Simulation summary

- c-BN, boron antisite on the nitrogen site, charge +1, spin 1/2, about Cs symmetry, nucleus: B with 3 N at 1.52 to 1.58 Å and 1 B at 1.61 Å, 1.61 Å from the atom with the most spin, mean of 2 alike: DD-PBE0 on HSE06 geometries (remark: the ground state is unsure) isotropic ¹¹B hyperfine coupling constant 9.29 MHz, dipolar hyperfine coupling T of ¹¹B (A∥ = a_iso + 2T) 6.12 MHz, boron-11 quadrupole coupling constant (QCC) -1.47 MHz, local spin population from Voronoi analysis 0.044 electrons